Simulation summary

We ran r2SCAN+rVV10 on coherently strained Pd on Al(111) (2 ML) and found that its work function is 5.37 eV, its shortest distance from the first layer to substrate Al is 2.50 Å, its magnitude of the top layer's Hirshfeld spin moment per atom is 0.00 μB and its top layer's d-band centre relative to the Fermi level is -1.63 eV.
We ran rev-vdW-DF2//r2SCAN+rVV10 on W(110) slab, initially bare, with F surface coverage of 3.5 atoms per square nanometre (A = 0.85 nm² per surface cell) (remark: r2SCAN+rVV10 missed its lab check on level shifts) and found that its work function is 5.19 eV and its change in work function from the unmodified surface is 0.19 eV.
We ran rev-vdW-DF2 on an adlayer of Cp on Al/Ni-terminated NiAl(110) (lateral cell area: 0.94 nm²) and found that its work function (1.1 per nm²) is 4.08 eV, its mean Bader charge per adsorbate (1.1 per nm²) is -0.88 e, its work function (2.1 per nm²) is 3.58 eV, its mean Bader charge per adsorbate (2.1 per nm²) is -0.93 e, its work function (3.2 per nm²) is 4.25 eV and its mean Bader charge per adsorbate (3.2 per nm²) is -0.73 e.
When Mo(110) slab, initially bare, with Br surface coverage of 3.6 atoms per square nanometre (A = 0.84 nm² per surface cell) is calculated with r2SCAN+rVV10 (remark: this method missed its lab check on level shifts), the work function is 4.35 eV and the change in work function from the unmodified surface is -0.31 eV.
When an adlayer of MeCp on Si-terminated ZrSi2(021) (axes c < a < b) (lateral cell area: 1.53 nm²) is calculated with rev-vdW-DF2, the work function (4.6 per nm²) is 3.84 eV and the mean Bader charge per adsorbate (4.6 per nm²) is -0.62 e.
We ran r2SCAN+rVV10 on a single Co adatom on free-standing graphene containing a reconstructed V2(555-777) divacancy (as adsorbed, periodic sheet model with 70 atoms) and found that its work function (on the atom's side) is 4.19 eV.
We ran RPBE on rescaled r2SCAN geometries on a free-standing [111] nanowire (d = 0.75 nm) of cobalt monosilicide (No. 198) (32 atoms per unit cell, composition Co₁₆Si₁₆) (remark: this method missed its lab check on elements' work functions; partly reconstructed from the ideal cut) and found that its work function is 4.42 eV.
We ran r2SCAN+rVV10 on pseudomorphic Ru on Cu(100) (2 monolayers) and found that its work function is 5.01 eV, its shortest distance from the first layer to substrate Cu is 2.65 Å, its Bader charge per atom of the first layer is 0.02 e, its magnitude of the top layer's Hirshfeld spin moment per atom is 0.13 μB and its top layer's d-band centre relative to the Fermi level is -1.72 eV.
When coherently strained Pt on Rh(111) (1 ML) is calculated with r2SCAN+rVV10 (remark: the slab's magnetism may be an artefact), the work function is 5.63 eV, the shortest distance from the first layer to substrate Rh is 2.77 Å, the Bader charge per atom of the first layer is -0.13 e, the magnitude of the top layer's Hirshfeld spin moment per atom is 0.02 μB and the top layer's d-band centre relative to the Fermi level is -2.73 eV.
When an inhibitor layer of 1-octanethiol (bound by OctSH → C8H17S* + ½ H2) on bare Cu(111) (1.48 nm² cell, 0.7 molecules per nm²) is calculated with r2SCAN+rVV10, the work function is 4.16 eV.
We ran rev-vdW-DF2 on an adlayer of SiH on Ru(10-11) (0.93 nm² cell) and found that its work function (1.1 per nm²) is 5.18 eV, its mean Bader charge per adsorbate (1.1 per nm²) is 0.35 e, its work function (4.3 per nm²) is 5.05 eV, its mean Bader charge per adsorbate (4.3 per nm²) is 0.38 e, its work function (7.6 per nm²) is 4.90 eV and its mean Bader charge per adsorbate (7.6 per nm²) is 0.41 e.
When a free-standing 0.69 nm thick (111) film of Al (Fm-3m) (3 atomic layers, with 7.3 F atoms/nm² adsorbed in an ordered layer on the top face) is calculated with RPBE on rescaled r2SCAN geometries (remark: this method missed its lab check on elements' work functions; partly reconstructed from the ideal cut), the work function (mean of the top and bottom faces) is 4.20 eV.
When SiH-covered Mo/Si-terminated tetragonal MoSi₂(110) (lateral cell area: 1.25 nm²) is calculated with rev-vdW-DF2, the work function (0.8 per nm²) is 4.48 eV, the mean Bader charge per adsorbate (0.8 per nm²) is -0.29 e, the work function (2.4 per nm²) is 4.59 eV, the mean Bader charge per adsorbate (2.4 per nm²) is -0.11 e, the work function (5.6 per nm²) is 4.62 eV and the mean Bader charge per adsorbate (5.6 per nm²) is -0.09 e.
We ran rev-vdW-DF2 on O-adatom-covered TiSi(210) (Si-terminated, axes b < c < a) (lateral cell area: 0.97 nm²) (remark: the surface itself rearranges) and found that its work function (10.3 per nm²) is 5.31 eV, its mean Bader charge per adsorbate (10.3 per nm²) is -1.42 e, its work function (12.3 per nm²) is 5.39 eV, its mean Bader charge per adsorbate (12.3 per nm²) is -1.45 e, its work function (14.4 per nm²) is 5.51 eV and its mean Bader charge per adsorbate (14.4 per nm²) is -1.41 e.
We ran rev-vdW-DF2 on an adlayer of CH3O on Si-terminated Mo5Si3(110) (1.01 nm² cell) (remark: the surface itself rearranges) and found that its work function (9.9 per nm²) is 3.08 eV and its mean Bader charge per adsorbate (9.9 per nm²) is -0.75 e.
We ran RPBE//r2SCAN+rVV10 on Ir(100) slab, initially bare, with H surface coverage of 6.8 atoms per square nanometre (A = 1.18 nm² per surface cell) (remark: r2SCAN+rVV10 missed its lab check on level shifts) and found that its work function is 5.37 eV and its change in work function from the unmodified surface is -0.03 eV.
We ran rev-vdW-DF2 on AlCl adsorbed on Pt(111) (lateral cell area: 1.29 nm²) (remark: the surface itself rearranges; lies above a mixture of thinner and denser layers in rev-vdW-DF2) and found that its work function (11.7 per nm²) is 4.83 eV and its mean Bader charge per adsorbate (11.7 per nm²) is 1.32 e.
When a free-standing 0.83 nm thick (010) film of NiSi (Pnma) (5 atomic layers) is calculated with RPBE on rescaled r2SCAN geometries (remark: this method missed its lab check on elements' work functions), the work function is 4.68 eV.
When a free-standing 0.47 nm thick (10-10) film of Os (P63/mmc) (4 atomic layers, both faces Os-terminated and cut 0.79 Å above the next layer) is calculated with r2SCAN meta-GGA (remark: this method missed its lab check on elements' work functions), the work function is 5.07 eV.
We ran r2SCAN meta-GGA on an isolated 4.02 nm thick (100) slab of titanium(III) nitride (No. 225) (19 ML thick) (remark: this method missed its lab check on elements' work functions) and found that its work function is 2.78 eV.
We ran rev-vdW-DF2 on I adlayer on the Rh(111) surface (lateral cell area: 1.01 nm²) and found that its work function (1.0 per nm²) is 5.07 eV, its mean Bader charge per adsorbate (1.0 per nm²) is -0.01 e, its work function (2.0 per nm²) is 4.80 eV, its mean Bader charge per adsorbate (2.0 per nm²) is -0.03 e, its work function (3.0 per nm²) is 4.59 eV and its mean Bader charge per adsorbate (3.0 per nm²) is -0.04 e.
When OH overlayer on IrAl(110) with both Al and Ir exposed (lateral cell area: 1.02 nm²) is calculated with rev-vdW-DF2 (remark: the surface itself rearranges; lies above a mixture of thinner and denser layers in rev-vdW-DF2), the work function (9.8 per nm²) is 3.07 eV and the mean Bader charge per adsorbate (9.8 per nm²) is -0.80 e.
We ran RPBE on rescaled r2SCAN geometries on an isolated 0.8 nm thick (0001) slab of molybdenum monophosphide (No. 187) (thickness 5 atomic layers, two Mo-terminated surfaces, plus an ordered top-side H adlayer, areal density 5.5 at./nm²) (remark: this method missed its lab check on elements' work functions) and found that its work function (mean of the top and bottom faces) is 3.94 eV.
We ran rev-vdW-DF2 on NH₃ adsorbed on Ni(111) (lateral cell area: 0.85 nm²) and found that its work function (1.2 per nm²) is 4.24 eV, its mean Bader charge per adsorbate (1.2 per nm²) is 0.14 e, its work function (2.4 per nm²) is 3.42 eV, its mean Bader charge per adsorbate (2.4 per nm²) is 0.10 e, its work function (3.5 per nm²) is 2.87 eV and its mean Bader charge per adsorbate (3.5 per nm²) is 0.07 e.
We ran RPBE on rescaled r2SCAN geometries on a free-standing [110] nanowire (d = 0.61 nm) of zirconium(III) nitride (No. 225) (8 atoms per unit cell, composition Zr₄N₄) (remark: this method missed its lab check on elements' work functions; counted from a Fermi level inside its gap) and found that its work function is 3.15 eV.
We ran PBEsol on rescaled r2SCAN geometries on an isolated 0.71 nm thick (111) slab of scandium trialuminide (No. 221) (3 atomic planes, ordered array of 3.5 O adatoms per nm² on the upper surface) (remark: this method missed its lab check on elements' work functions) and found that its work function (mean of the top and bottom faces) is 4.29 eV.
When coherently strained Pd on Nb(100) (3 ML) is calculated with r2SCAN+rVV10, the work function is 4.49 eV, the shortest distance from the first layer to substrate Nb is 2.68 Å, the Bader charge per atom of the first layer is -0.64 e, the magnitude of the top layer's Hirshfeld spin moment per atom is 0.00 μB and the top layer's d-band centre relative to the Fermi level is -1.53 eV.
We ran r2SCAN+rVV10 on coherently strained Co on Rh(110) (2 ML) (remark: the slab's magnetism may be an artefact) and found that its work function is 4.37 eV, its shortest distance from the first layer to substrate Rh is 2.66 Å, its Bader charge per atom of the first layer is 0.17 e, its magnitude of the top layer's Hirshfeld spin moment per atom is 2.06 μB and its top layer's d-band centre relative to the Fermi level is -1.79 eV.
We ran rev-vdW-DF2 on I-covered HfN(100) surface with Hf/N termination (atomic I adlayer) (lateral cell area: 1.03 nm²) (remark: the program warned about an electronic state) and found that its work function (3.9 per nm²) is 4.95 eV, its mean Bader charge per adsorbate (3.9 per nm²) is -0.58 e, its work function (4.9 per nm²) is 5.22 eV, its mean Bader charge per adsorbate (4.9 per nm²) is -0.52 e, its work function (5.8 per nm²) is 5.09 eV and its mean Bader charge per adsorbate (5.8 per nm²) is -0.51 e.
We ran r2SCAN+rVV10 on pseudomorphic W on Pt(111) (3 monolayers) (remark: the slab's magnetism may be an artefact) and found that its work function is 5.36 eV, its shortest distance from the first layer to substrate Pt is 2.69 Å, its Bader charge per atom of the first layer is 0.41 e, its magnitude of the top layer's Hirshfeld spin moment per atom is 0.00 μB and its top layer's d-band centre relative to the Fermi level is 0.20 eV.
We ran RPBE on rescaled r2SCAN geometries on an isolated 1.53 nm thick (111) slab of cobalt disilicide (No. 225) (15 atomic layers, Si termination top and bottom, bulk-truncated d_12(Si–Co) = 0.77 Å) (remark: this method missed its lab check on elements' work functions) and found that its work function is 5.00 eV.
When C₂H₅ overlayer on CoAl(110) with both Al and Co exposed (lateral cell area: 0.91 nm²) is calculated with rev-vdW-DF2, the work function (4.4 per nm²) is 3.67 eV, the mean Bader charge per adsorbate (4.4 per nm²) is -0.57 e, the work function (5.5 per nm²) is 3.80 eV, the mean Bader charge per adsorbate (5.5 per nm²) is -0.47 e, the work function (6.6 per nm²) is 3.94 eV and the mean Bader charge per adsorbate (6.6 per nm²) is -0.48 e.